Simulation summary

When a neutral missing rhodium atom in In2Rh3S2 [R-3m, #166] (Rh-rich conditions) is calculated with r2SCAN meta-GGA, the formation energy of the unrelaxed defect is 2.00 eV and the change in total magnetic moment is 0.0 μB.

We ran r2SCAN meta-GGA on a neutral missing zirconium atom in ordered Zr0.125Ti0.875N [Fm-3m, #225] (Zr-rich conditions) and found that its formation energy of the unrelaxed defect is 3.63 eV and its change in total magnetic moment is 0.0 μB.